DFT results

We ran r²SCAN on HSE06 geometries on Ga replacing Zr next to N replacing O in monoclinic ZrO₂ (charge +3, spin 1/2, on the O site with 3 Zr at a mean 2.09 Å, about C1 symmetry, nucleus: Zr with 7 O at 2.03 to 2.43 Å, 3.44 Å from the atom with the most spin) (remark: the isotropic part lacks core polarization; in a test radical the isotropic part was over 25% off the all-electron value) and found that its b(⁹¹Zr) (axial hf coupling, A∥ = a + 2b) is -1.15 MHz.
We ran r²SCAN on HSE06 geometries on Mg replacing Hf next to W replacing Hf in HfZrO₄ (No. 7) (polar orthorhombic phase, Hf and Zr in alternate (001) planes, charge +1, spin 1/2, about C1 symmetry, nucleus: Zr with 7 O at 2.02 to 2.28 Å, 2.28 Å from the atom with the most spin) (remark: the isotropic part lacks core polarization; in a test radical the isotropic part was over 25% off the all-electron value) and found that its b(⁹¹Zr) (axial hf coupling, A∥ = a + 2b) is -0.30 MHz.